DFT results

crystal & symmetry & system & method & remark & result \\
\hline
AsS2 & P21 & Te substituting for S (site 6 of 8), 3.12% Te & HSE06+D3(BJ) & - & calculated widest band gap in the vicinity of the Fermi level 1.818 eV; calculated highest occupied to lowest unoccupied eigenvalue gap 1.818 eV \\
HfSeH2 & R-3m & neutral Hf vacancy, 32-atom cell, from the pure elements & rVV10 & - & energy of formation 5.53 eV \\
Hg5S2Te3 & I-4m2 & (100) surface, 6.7 Å film & HSE & doubtful: the cell's symmetry or starting geometry may have kept it from a lower structure & electron affinity χ 4.43 eV \\
Sc3Ti2TaN6 & C2/m & V substituting for Ti, 1 in 6 & GGA-PBEsol & - & N(E) within ~0.4 eV of EF 0.332 states/eV per atom; spin polarization P close to the Fermi level 1.18 %; total spin moment per cell 0.565 Bohr magnetons \\